Calculated properties

the gas-phase dissociative electron attachment e⁻ + Al(vinyl)Cl → AlCl + C2H3⁻ by B2GP-PLYP-D3(BJ)//ωB97X-D3(BJ) (remark: not checked against measurements) → thermodynamic threshold (T = 0 K) 1.24 eV